Computed values

Crystal, Case, Method, Remark, Quadrupole coupling C_Q of ¹⁷O [MHz], Field-gradient asymmetry η
"InGaZnO4 (amorphous, low density, 4.75 g/cm³)", "O atom (bonded to 1 In and 2 Zn; 2.90 Å from the defect) at an O vacancy holding two H (charge 0; as two H on metals; the missing O was bonded to 1 In, 1 Ga and 1 Zn; nearest metals Ga at 2.0 Å, Zn at 2.2 Å, In at 2.2 Å, Ga at 3.0 Å and Zn at 3.7 Å)", DFT-r2SCAN, such values missed their lab check; a learned potential made the glass, 5.30, 0.51